DFT results

Formula	Space group	Case	Method	Remark	Electronic density of states at the Fermi energy, N(E_F) [states/(eV atom)]
V3Si	Pm-3n	randomly placed V atoms on Si sites, 6.2 per 100 lattice sites, or 25% of the Si sites	LDA on PBEsol geometries	-	1.3
Al3Ir	P63/mmc, no. 194	free-standing (0001) nanofilm (thickness 0.39 nm), 3 atomic layers, Al termination on both faces, as-cut d_12 = 1.32 Å to the mixed Al/Ir subsurface layer	PBEsol on rescaled r2SCAN geometries	run without spin, though it may be magnetic	1.95
Os2Al3	I4/mmm, no. 139	isolated [100] nanowire with a diameter of 1.34 nm, made, wire stoichiometry Al19Os13, 32 atoms in the 1D unit cell	PBEsol on rescaled r2SCAN geometries	functionals differ widely on its moments; its moments gain little, and may vanish with more k-points	0.597
Ni2Al3	P-3m1, no. 164	free-standing (11-20) nanofilm (thickness 1 nm), number of atomic layers N = 5	PBEsol on rescaled r2SCAN geometries	-	0.412